| formula | system | functional | remark | result |
|---|---|---|---|---|
| isolated neutral Mo–Pd diatomic system | lowest-energy state found, zero impact parameter, as a function of c.m. collision energy | scalar-relativistic LDA | not checked against measurements | distance of closest approach r0 at E = 1 eV 1.787 angstrom; distance of closest approach r0 at E = 3 eV 1.712 angstrom; distance of closest approach r0 at E = 10 eV 1.560 angstrom; distance of closest approach r0 at E = 30 eV 1.367 angstrom; distance of closest approach r0 at E = 100 eV 1.130 angstrom; distance of closest approach r0 at E = 300 eV 0.911 angstrom |
| isolated neutral Cl–Ca diatomic system | lowest-energy state found, zero impact parameter, as a function of c.m. collision energy | scalar-relativistic ωB97M-V | not checked against measurements | distance of closest approach r0 at E = 1 eV 1.776 angstrom; distance of closest approach r0 at E = 3 eV 1.702 angstrom; distance of closest approach r0 at E = 10 eV 1.531 angstrom; distance of closest approach r0 at E = 30 eV 1.279 angstrom; distance of closest approach r0 at E = 100 eV 0.963 angstrom; distance of closest approach r0 at E = 300 eV 0.714 angstrom |
| isolated neutral Cl–Te diatomic system | lowest-energy state found, zero impact parameter, as a function of c.m. collision energy | scalar-relativistic r2SCAN | not checked against measurements | distance of closest approach r0 at E = 1000 eV 0.589 angstrom; distance of closest approach r0 at E = 3000 eV 0.3964 angstrom |
| an isolated pair of neutral Te and Bi atoms | lowest electronic state found, head-on collision, by centre-of-mass energy | scalar-relativistic LDA | not checked against measurements | distance of closest approach r0 at E = 300 eV 1.052 angstrom; distance of closest approach r0 at E = 1000 eV 0.789 angstrom; distance of closest approach r0 at E = 3000 eV 0.578 angstrom |
| isolated neutral Cl–Ni diatomic system | lowest-energy state found, zero impact parameter, as a function of c.m. collision energy | scalar-relativistic LDA | not checked against measurements | distance of closest approach r0 at E = 1 eV 1.464 angstrom; distance of closest approach r0 at E = 3 eV 1.413 angstrom; distance of closest approach r0 at E = 10 eV 1.293 angstrom; distance of closest approach r0 at E = 30 eV 1.114 angstrom; distance of closest approach r0 at E = 100 eV 0.878 angstrom; distance of closest approach r0 at E = 300 eV 0.685 angstrom |
| an isolated pair of neutral Be and Rh atoms | lowest electronic state found, head-on collision, by centre-of-mass energy | scalar-relativistic CCSD(T) | not checked against measurements | distance of closest approach r0 at E = 1000 eV 0.356 angstrom; distance of closest approach r0 at E = 3000 eV 0.2182 angstrom |
| an isolated pair of neutral Ge and Ir atoms | lowest electronic state found, head-on collision, by centre-of-mass energy | scalar-relativistic Hartree-Fock | not checked against measurements | distance of closest approach r0 at E = 1000 eV 0.671 angstrom; distance of closest approach r0 at E = 3000 eV 0.4967 angstrom |
| isolated neutral Sb–Os diatomic system | lowest-energy state found, zero impact parameter, as a function of c.m. collision energy | scalar-relativistic ωB97M-V | not checked against measurements; lacks spin-orbit coupling, which matters here | distance of closest approach r0 at E = 1 eV 1.962 angstrom; distance of closest approach r0 at E = 3 eV 1.885 angstrom; distance of closest approach r0 at E = 10 eV 1.732 angstrom; distance of closest approach r0 at E = 30 eV 1.531 angstrom; distance of closest approach r0 at E = 100 eV 1.257 angstrom; distance of closest approach r0 at E = 300 eV 1.003 angstrom |
| isolated neutral S–I diatomic system | lowest-energy state found, zero impact parameter, as a function of c.m. collision energy | scalar-relativistic MP2 | not checked against measurements | distance of closest approach r0 at E = 1000 eV 0.584 angstrom |
| an isolated pair of neutral Ge and In atoms | lowest electronic state found, head-on collision, by centre-of-mass energy | scalar-relativistic PBE0 | not checked against measurements; the basis may hold a barely bound electron too tightly | distance of closest approach r0 at E = 3000 eV 0.4606 angstrom |
| isolated neutral Sb–Pt diatomic system | lowest-energy state found, zero impact parameter, as a function of c.m. collision energy | scalar-relativistic LDA | not checked against measurements | distance of closest approach r0 at E = 300 eV 1.011 angstrom; distance of closest approach r0 at E = 1000 eV 0.760 angstrom; distance of closest approach r0 at E = 3000 eV 0.560 angstrom |
| isolated neutral Cr–Hf diatomic system | lowest-energy state found, zero impact parameter, as a function of c.m. collision energy | scalar-relativistic ωB97M-V | not checked against measurements; lacks spin-orbit coupling, which matters here | distance of closest approach r0 at E = 1 eV 1.809 angstrom; distance of closest approach r0 at E = 3 eV 1.667 angstrom; distance of closest approach r0 at E = 10 eV 1.468 angstrom; distance of closest approach r0 at E = 30 eV 1.267 angstrom; distance of closest approach r0 at E = 100 eV 1.036 angstrom |
| an isolated pair of neutral Ge and Rh atoms | lowest electronic state found, head-on collision, by centre-of-mass energy | scalar-relativistic r2SCAN | not checked against measurements | distance of closest approach r0 at E = 1000 eV 0.623 angstrom; distance of closest approach r0 at E = 3000 eV 0.4513 angstrom |
| isolated neutral Ge–I diatomic system | lowest-energy state found, zero impact parameter, as a function of c.m. collision energy | scalar-relativistic MP2 | not checked against measurements | distance of closest approach r0 at E = 1 eV 1.923 angstrom; distance of closest approach r0 at E = 3 eV 1.843 angstrom; distance of closest approach r0 at E = 10 eV 1.670 angstrom; distance of closest approach r0 at E = 30 eV 1.441 angstrom; distance of closest approach r0 at E = 100 eV 1.150 angstrom; distance of closest approach r0 at E = 300 eV 0.904 angstrom |
| isolated neutral S–Ge diatomic system | lowest-energy state found, zero impact parameter, as a function of c.m. collision energy | scalar-relativistic r2SCAN | not checked against measurements | distance of closest approach r0 at E = 1000 eV 0.502 angstrom; distance of closest approach r0 at E = 3000 eV 0.3318 angstrom |
| an isolated pair of neutral Ne and In atoms | lowest electronic state found, head-on collision, by centre-of-mass energy | scalar-relativistic PBE0 | not checked against measurements | distance of closest approach r0 at E = 1000 eV 0.4953 angstrom; distance of closest approach r0 at E = 3000 eV 0.3257 angstrom |